Computed values

[r²SCAN] Mg-Pt-Sn compound Mg₂PtSn (P6₃/mmc): stiffness coefficient c11 = 175 GPa, stiffness coefficient c12 = 118 GPa, stiffness coefficient c13 = 25.5 GPa, stiffness coefficient c33 = 172 GPa, stiffness coefficient c44 = 39.5 GPa
[r²SCAN] Pd2SbO6 (P42/mnm): stiffness coefficient c11 = 237 GPa, stiffness coefficient c12 = 188 GPa, stiffness coefficient c13 = 169 GPa, stiffness coefficient c33 = 440 GPa, stiffness coefficient c44 = 85.5 GPa, stiffness coefficient c66 = 166 GPa
[r²SCAN] Sr2GeS8O28 (P21/c): stiffness coefficient c46 = -0.3 GPa
[r²SCAN] La-Rh-Pt-Au compound La₄RhPtAu₂ (P2/m): stiffness coefficient c44 = 32.1 GPa, stiffness coefficient c55 = 31.8 GPa, stiffness coefficient c66 = 25.3 GPa, stiffness coefficient c15 = -10.6 GPa, stiffness coefficient c25 = 11.1 GPa, stiffness coefficient c35 = -0.1 GPa